When Al₂GaP₃ (Cc, #9) (+1% uniaxial strain along [100]) is calculated with HSE06 hybrid DFT, the calculated Eg (direct) is 2.669 eV, the direction-averaged hole mass mh (harmonic mean) is 0.317 m0, the strain energy Es is 0.866 meV per atom and the uniaxial stress (tension positive) is 1.408 GPa. When 2H-LiS₂Ta (P6₃/mmc, #194) (-1.5% uniaxial strain along [1-100]) is calculated with HSE06@PBE, the calculated Eg (direct) is 2.066 eV. We ran EV93 on AsHInNa (P6₃mc, #186) and found that its calculated Eg (direct) is 1.448 eV. When Li2O (Pnma) (at 16 GPa) is calculated with DD-RSH-CAM, the calculated Eg (direct) is 11.20 eV. We ran B3LYP on Mg₄STe₃ (R3m, #160) and found that its calculated Eg (direct) is 3.076 eV. When Al₄AsGaSb₄ (Imm2, #44) is calculated with HSE06 hybrid DFT, the calculated Eg (direct) is 1.321 eV. When a sheet of WMoO6 (+1% biaxial strain in its plane) is calculated with PBE0@PBE, the calculated Eg (direct) is 4.753 eV. We ran HSE06 hybrid DFT on Pb2CdS2Se (Imm2) (+1.5% shear strain between [001] and [100]) and found that its calculated Eg (direct) is 1.608 eV, its direction-averaged hole mass mh (harmonic mean) is 0.254 m0, its strain energy Es is 0.482 meV per atom and its τ_shear is 0.407 GPa.